Sr2CoMoO6 (space group C2/m) | r²SCAN+U | density 5.71 g/cc | formation energy with respect to competing phases -26 meV per atom
InPO4 (space group Pnma) | DFT-r2SCAN | density 4.57 g/cc | formation energy with respect to competing phases 16 meV per atom | cohesive energy per atom 5.09 eV atom⁻¹ [observed: InPO4 (orthorhombic, Cmcm): density = 4.9 g/cm³ (298 K)]
Al2Se3 (space group Cc) | DFT-r2SCAN | density 3.83 g/cc | formation energy with respect to competing phases -43 meV per atom | cohesive energy per atom 3.96 eV atom⁻¹ [observed: density = 3.91 g/cm³ (monoclinic); Al2Se3 (phase not stated): cohesive energy = 3.93 eV per atom (heats of formation)]
Lu3Pd5 (space group Cmcm) | r²SCAN+rVV10 | density 12.03 g/cc | formation energy with respect to competing phases -18 meV per atom | cohesive energy per atom 5.47 eV atom⁻¹ | N(EF) 0.31 per eV per atom
Ti8C3N4 (space group I4/mmm) | DFT-r2SCAN | density 5.08 g/cc | formation energy with respect to competing phases 15 meV per atom | cohesive energy per atom 6.81 eV atom⁻¹ | N(EF) 0.25 per eV per atom
Bi6O8S (space group R-3) | DFT-r2SCAN | density 8.37 g/cc | formation energy with respect to competing phases 26 meV per atom | cohesive energy per atom 3.80 eV atom⁻¹
NaBi4S7 (space group R-3m) | r²SCAN+rVV10 | density 5.93 g/cc | formation energy with respect to competing phases 96 meV per atom | cohesive energy per atom 3.22 eV atom⁻¹ | N(EF) 0.45 per eV per atom
Co3Ni (space group P6_3/mmc) | DFT-r2SCAN | density 9.22 g/cc | formation energy with respect to competing phases -9 meV per atom | cohesive energy per atom 4.73 eV atom⁻¹ | N(EF) 0.50 per eV per atom
RaSmCdPSe2 (space group Pnma) | r²SCAN+rVV10 | density 6.61 g/cc | formation energy with respect to competing phases 38 meV per atom
Ta2Si2N5 (space group P6_3/mmc) | DFT-r2SCAN | density 8.37 g/cc | formation energy with respect to competing phases 79 meV per atom | cohesive energy per atom 6.69 eV atom⁻¹ | N(EF) 0.24 per eV per atom
LiAsTeO6 (space group P4_2nm) | DFT-r2SCAN | density 5.76 g/cc | formation energy with respect to competing phases 33 meV per atom | cohesive energy per atom 3.98 eV atom⁻¹
Ti2GeSi3 (space group C2) | DFT-r2SCAN | density 4.85 g/cc | formation energy with respect to competing phases 67 meV per atom | cohesive energy per atom 5.01 eV atom⁻¹ | N(EF) 0.36 per eV per atom
Pt2B (space group P-3m1) | DFT-r2SCAN | density 16.85 g/cc | formation energy with respect to competing phases 101 meV per atom | cohesive energy per atom 6.04 eV atom⁻¹ | N(EF) 0.30 per eV per atom
YThCo10 (space group P6/mmm) | DFT-r2SCAN | density 9.02 g/cc | formation energy with respect to competing phases 33 meV per atom | cohesive energy per atom 4.83 eV atom⁻¹ | N(EF) 1.16 per eV per atom
NpZrC2 (space group R-3m) | DFT-r2SCAN | density 10.18 g/cc | formation energy with respect to competing phases 46 meV per atom | cohesive energy per atom 6.93 eV atom⁻¹ | N(EF) 0.38 per eV per atom
LiSr2AsSe (space group P63/mmc) | r²SCAN+rVV10 | density 4.25 g/cc | formation energy with respect to competing phases 3 meV per atom | cohesive energy per atom 3.94 eV atom⁻¹